Simulation summary

Within ωB97M-V//r2SCAN+rVV10, H2O on NH2-functionalized α-cristobalite SiO2(101) (4.9 NH2 per nm²) (0.61 intact molecules per nm²) (remark: not checked against measurements; the surface is metastable, as it has a lower form) is found to have a ΔE_ads (negative means binding) of -0.53 eV.

Within RPBE-D3//r2SCAN+rVV10, RuCpEt(CO)2 adsorbed on amorphous Si3N4 with 4.3 NH2 and 4.3 NH per nm² (0.86 intact molecules per nm²) (remark: not checked against measurements; one small patch, and a learned potential made the glass; the surface is metastable, as it has a lower form; at best metastable, as a reacted form is lower in r2SCAN+rVV10) is found to have a ΔE_ads (negative means binding) of -0.81 eV.

Within rev-vdW-DF2//r2SCAN+rVV10, CF/Si(100)-(2×1)-Cl (one Cl bonded to each dimer atom) (0.85 intact molecules per nm²) (remark: not checked against measurements; the gap nearly closes, so it's sensitive to the cell and method; at best metastable, as a reacted form is lower in r2SCAN+rVV10) is found to have a ΔE_ads (negative means binding) of -1.12 eV.

SiF3N(CH3)2/δ-Ni2Si(100) (Ni-terminated, axes b < a < c) was studied in rev-vdW-DF2 (remark: this method missed its lab check), where its binding energy to the surface (negative if bound) equals -1.10 eV and its formation energy relative to CH4(g), NH3(g), SiH4(g), HF(g) and H2(g) equals -3.67 eV.

ethylene glycol adsorbed on hydroxylated α-Al2O3(0001), with 15.3 bridging OH per nm² (0.73 intact molecules per nm²) was studied in RPBE-D3//r2SCAN+rVV10 (remark: not checked against measurements), where its ΔE_ads (negative means binding) equals -0.92 eV.

H2O2 adsorbed on fluorinated rutile TiO2(110) with 5.2 terminal and 5.2 bridging F per nm² (0.87 intact molecules per nm²) was studied in r2SCAN+rVV10 (remark: not checked against measurements; depends on the slab's thickness; the surface is metastable, as it has a lower form), where its ΔE_ads (negative means binding) equals -0.52 eV.

Within optB88-vdW//rev-vdW-DF2, atomic I adsorbed on Al-terminated θ-CuAl2(001) precovered with 13.7 O per nm² (cell cross-section 1.46 nm^2) (remark: the same calculation in rev-vdW-DF2 missed its lab check on clean surfaces; the surface itself rearranges; the layer rearranges into a lower form than its reference; the layer has a lower arrangement that the search missed; may include a further rebuilding of the surface) is found to have a binding energy to the surface (negative if bound) of -3.43 eV and a change in adsorbate binding energy from the clean surface (positive = weakened, negative = strengthened) of -0.61 eV.

C2H4* on Pt(111) was studied in r2SCAN+rVV10//rev-vdW-DF2 (remark: the same calculation in rev-vdW-DF2 missed its lab check), where its binding energy to the surface (negative if bound) equals -1.76 eV and its E_form using CH4 gas and H2 gas as references equals 0.85 eV.